Compound, Space group, System, Method, Remark, Result
Bi4AuTe3, R-3m, -, r2SCAN+D4, -, total magnetic moment per atom 0.00 Bohr magnetons per atom
In2(NH2)S2F, C2/m, -, HSE06+D3, -, volume per atom 14.7 A^3/atom
Ba2PtO3, Immm, -, r2SCAN+rVV10, -, shear modulus G 51 GPa; elastic modulus (E) 133 GPa
InAlCl4, P212121, -, DD-RSH-CAM with spin-orbit coupling, -, calculated difference between the lowest direct and fundamental band gaps (E_dir − E_g) in DD-RSH-CAM 0.08 eV
Bi2ZnO4, Pnma, -, hybrid DFT (HSE06), -, "calculated smallest direct band-gap energy E_g,dir 3.22 eV"
La5Si4, Pnma, -, DFT (r2SCAN), -, K_0 56 GPa
Sc8Ti31RuN40, P4/m, -, DFT (r2SCAN), -, volume per atom 9.8 A^3/atom
MgZn2As2, P42/nmc, -, DFT (r2SCAN), -, volume per atom 21.2 A^3/atom
Tm2TiO5, C2/c, -, hybrid DFT (HSE06), -, volume per atom 13.9 A^3/atom
Sr7Sn10As12, P2/m, -, DFT-PBEsol, -, K_0 46 GPa
tricalcium tungstate (Ca3WO6), P21/c, compare: structure, LDA against the same structure relaxed again, -, LDA energy above the lower-energy polymorph in the trial report 6 meV atom⁻¹
Mn2GeSi4O12, P1, -, r2SCAN+U+rVV10, -, K_0 80 GPa
W5Mo11, Pm, -, DFT (r2SCAN), -, total magnetic moment per atom 0.00 Bohr magnetons per atom
CdZn3S4, Pmn21, -, r2SCAN+rVV10, -, shear modulus G 28 GPa; elastic modulus (E) 76 GPa
V3WC4, Pm-3m, -, DFT (r2SCAN), -, volume per atom 9.3 A^3/atom
ZnRe2N4, P63/mmc, carriers: electrons, "HSE06 with spin-orbit coupling where it matters, over all directions", -, conduction-band effective mass 0.39 m_e
Cd4BeS5, I-4, -, hybrid DFT (HSE06), -, "calculated smallest direct band-gap energy E_g,dir 2.64 eV; calculated band gap in the presence of spin-orbit coupling 2.61 eV"
Ta2Te2O11, Imm2, -, DFT (r2SCAN), -, ΔE_f -1.85 eV/atom
CaPbW2O8, I-4, -, DFT (r2SCAN), -, shear modulus G 32 GPa; elastic modulus (E) 84 GPa
In3Zr6N4, P-6m2, -, DFT (r2SCAN), -, ρ_calc 7.37 g cm⁻³; atomisation energy per atom 5.98 eV/atom; N(E_F) 0.518 per eV per atom
CsAg7Bi8F32 (100), P4/mmm, -, DFT (r2SCAN), -, specific surface energy 0.31 J/m²
Sr9Ge2S8, P2, (10-1) surface, DFT (r2SCAN), -, specific surface energy 0.45 J/m²
Zn3Al2S6, C2, -, "r2SCAN, with the LDA for the positron", -, defect-free positron lifetime τ_bulk 237 ps
SrIr2Si2, I4/mmm, -, DFT (r2SCAN), -, volume per atom 17.8 A^3/atom
Ba5NiBi3, P63/mcm, -, DFT (r2SCAN), -, ΔE_f -0.84 eV/atom
KAg2Au3 (111), Cmmm, sites: 2, "RPA, on RPBE's structures", relaxed again to an a axis 7% longer than its try's, ΔE_ads of CO at the RPA level -0.14 eV
BiGaO3, R3c, -, DFT (r2SCAN), -, self-trapping energy E_ST of a hole 0.46 eV; self-trapped hole level depth 1.23 eV
GdNi4Al, Cmmm, -, DFT (r2SCAN), -, volume per atom 13.9 A^3/atom
TlIn3O4(OH)4, P-1, (10-1) surface, "HSE06, as a correction to r2SCAN+rVV10", from the mean of two faces 0.3 eV apart; about 0.5 eV less on a face of like energy; the crystal distorts in a learned potential, HSE06 E_vac − E_VBM at the most stable surface 7.83 eV; HSE06 electron affinity 5.05 eV
Zr3HgC2Sb2, R-3m, -, DFT (r2SCAN), -, volume per atom 20.7 A^3/atom
Ca3Y2Te6, C2/m, -, r2SCAN+rVV10, -, K_0 38 GPa
Bi2CdS4, C2/m, -, DD-r2SCANH with spin-orbit coupling, -, minimum direct energy gap less the fundamental gap with the dielectric-dependent hybrid DD-r²SCANH 0.18 eV